wurtzite ZnO (P6<sub>3</sub>mc), copper substitutional on zinc complexed with a zinc vacancy defect, charge -1, spin 1, about Cs symmetry, nucleus: Zn with 4 O at 1.94 to 1.99 Å, 3.21 Å from the atom with the most spin, mean of 2 alike; DD-PBE0 on HSE06 geometries; eQV_zz/h (⁶⁷Zn): 8.23 MHz; Voronoi spin population of the atom: 0.005 electrons